Calculated properties

HgI2-type zinc chloride, 2D sheet, 5-layer slab by PBE+D3 => conduction band minimum below the vacuum level 3.8 eV
(1 1 0) MgZnO₂ surface [P4/mmm, no. 123], 12.6 Å thick layer by r2SCAN => conduction band minimum below the vacuum level 2.5 eV